Computed values

HSE06@PBE predicts that Ba<sub>2</sub>Ta<sub>2</sub>O<sub>7</sub> (space group Imma, no. 74) (+0.75% equibiaxial strain in (010)) has a calculated minimum direct band gap of 5.074 eV.